[AM05] orthorhombic ordered Ga0.75Al0.25Sb (Amm2), antimony-site tellurium (next to 4 Ga), 1 in 16 (remark: doubtful: it includes the strain energy of another functional's geometry): energy of substitution = 0.3 eV
[SevenNet-0 (machine-learned potential)] rock-salt ScP (Fm-3m), Te substituting for P, 1 in 27: energy of substitution = 0.5 eV
[DFT-PBEsol] D024 Pt3Ti, titanium-site sodium (site 2 of 2), 1 in 8: energy of substitution = 2.6 eV
[hybrid DFT (HSE06)] monoclinic lithium hexatitanate (Li2Ti6O13) (C2/m), titanium-site indium (site 2 of 3), 1 in 12 (remark: doubtful: the cell isn't fully relaxed): energy of substitution = 7.6 eV
[N12] tetragonal Co4MoTi5 (P4/mmm), titanium-site zirconium (site 2 of 3), 1 in 20 (remark: doubtful: it includes the strain energy of another functional's geometry): energy of substitution = 0.3 eV
[hybrid DFT (HSE06)] orthorhombic Ag3NbSe2Te2 (Cmm2), silver-site cadmium (site 2 of 2), 1 in 12 (remark: doubtful: it includes the strain energy of another functional's geometry): energy of substitution = 0.4 eV
[hybrid DFT (HSE06)] tetragonal Fr4O5Te (I4), tellurium-site niobium, 1 in 4 (remark: doubtful: the cell's symmetry or starting geometry may have kept it from a lower structure): energy of substitution = -4.4 eV
[WC] trigonal tantalum disilicide (TaSi2) (P3_212), silicon-site copper, 1 in 18 (remark: doubtful: it includes the strain energy of another functional's geometry): energy of substitution = 1.0 eV
[rVV10] ZrTe5 (Cmcm), Pd substituting for Zr, 1 in 6: energy of substitution = 3.3 eV
[DFT-PBEsol] orthorhombic H2ILiSe (Pmma), selenium-site antimony, 1 in 8: energy of substitution = 2.1 eV
[PET-OMat-S (machine-learned potential)] LaPtSi2 (C2/c), Ge substituting for Si (3-fold site), 1 in 16: energy of substitution = 0.0 eV
[DFT (r2SCAN)] tetragonal CuHf2Pd (P4/mmm), hafnium-site zirconium, 1 in 16: energy of substitution = 0.0 eV
[DFT (r2SCAN)] RbH2SeI (Pmma), Na substituting for Rb, 1 in 8: energy of substitution = 0.7 eV
[SevenNet-l3i5 (machine-learned potential)] triclinic HfN5Zr5 (P-1), zirconium-site molybdenum (site 3 of 3), 1 in 15: energy of substitution = 3.2 eV
[SCAN+rVV10] Mg6GaAl (P4/mmm), Pb substituting for Al, 1 in 4 (remark: doubtful: it includes the strain energy of another functional's geometry): energy of substitution = -0.7 eV
[r²SCAN+SOC] monoclinic AgCd2GaS2Se2 (Pm), gallium-site zinc, 1 in 4 (remark: doubtful: it includes the strain energy of another functional's geometry): energy of substitution = -0.2 eV
[MACE-MPA-0 (machine-learned potential)] chalcopyrite cadmium tin arsenide (I-42d), cadmium-site lithium, 1 in 8: energy of substitution = -0.6 eV
[DFT (r2SCAN)] α-PbO2-type germanium dioxide, germanium-site cobalt, 1 in 8: energy of substitution = 3.3 eV
[MACE-MPA-0 (machine-learned potential)] rhombohedral ordered In0.8Ga0.2N (R3m), nitrogen-site antimony (site 5 of 5), 1 in 15: energy of substitution = 2.9 eV
[hybrid DFT (HSE06)] rhombohedral aluminum carbide, aluminum-site chromium (4-fold site), 1 in 36: energy of substitution = 2.3 eV
[DFT-PBEsol] cubic Co7Ge6Ti4 (Im-3m), titanium-site lithium, 1 in 8: energy of substitution = 1.2 eV
[hybrid DFT (HSE06)] tetragonal AuBaSn3 (I4mm), gold-site indium, 1 in 5 (remark: doubtful): energy of substitution = 1.1 eV
[rev-vdW-DF2] cubic AlTi2W (Fm-3m), titanium-site niobium, 1 in 16 (remark: doubtful: it includes the strain energy of another functional's geometry): energy of substitution = 0.3 eV
[PET-OMAD-S (machine-learned potential)] rhombohedral barium bismuthate (R-3), barium-site sodium, 1 in 6: energy of substitution = 3.5 eV